Simulation summary

[N12-SX] sodium actinium telluride NaAcTe2 (No. 166): calculated band gap = 2.39 eV
[r2SCAN] Ti3Nb2 intermetallic (No. 139), (001)-oriented surface, 21.8-Å-thick slab: calculated band gap = 0.00 eV
[LMBJ] SrCa3Ge2S8 (No. 5): calculated band gap = 3.29 eV
[HISS] magnesium mercury telluride MgHg2Te3 (No. 9): calculated band gap = 1.32 eV
[HSE06] calcium yttrium zirconium nitride CaY3Zr2N6 (No. 12): calculated band gap = 0.00 eV
[DD-RSH-CAM] Cs4Rb4ZnHgBi4 (C2/m): calculated band gap = 1.26 eV
[BEEF-vdW] calcium vanadium boride CaVB4 (No. 191), (11-20)-oriented surface, 6.1-Å-thick slab: calculated band gap = 0.00 eV
[HSE06] IrCo4Ni3 (P3m1), (11-20) surface, 3.8 Å film: calculated band gap = 0.00 eV
[HSE06] TiRu2Ni3Al4 intermetallic, (110) slab, roughly 8 Å in thickness, outermost Al sites occupied by Ag: calculated band gap = 0.00 eV
[r2SCAN] Hf2AgCu intermetallic (No. 99), (110)-oriented surface, 14.1-Å-thick slab: calculated band gap = 0.00 eV
[mBEEF] CaRhSi (P4/nmm), (100) surface, 8.2 Å film: calculated band gap = 0.00 eV
[HSE06] Fr5AuBr4 (I4/mmm), (100) surface, 5.2 Å film: calculated band gap = 3.35 eV
[BEEF-vdW] Mg3Ag2Ga4Al2 (P-3m1), (0001) surface, 12.2 Å film: calculated band gap = 0.00 eV
[HISS] V4Rh (C2/m), (001) surface, 13.1 Å film: calculated band gap = 0.00 eV
[HSE06] YCuPb intermetallic (No. 186): calculated band gap = 0.00 eV
[HSE06] Hf2S (P-3m1), (11-20) surface, 6.8 Å film: calculated band gap = 0.00 eV